First-principles data

- amorphous SiO2 with 4.1 OH per nm², band of the Si-O stretch of OH bonded to Si (mixed with the bend of OH bonded to Si; motion of the slab's own bonds; the higher in wavenumber of 2 such; one mode per cell) at the reacting site before the step O-H* + O-SiH3* → (O)2SiH2* + H2 (earlier: SiH3(NiPr2) binds at O-H and loses NiPr2 as HNiPr2), 1.5 nm² cell: rev-vdW-DF2 (remark: one small patch, and a learned potential made the glass) mean length of the stretching bonds 1.609 Å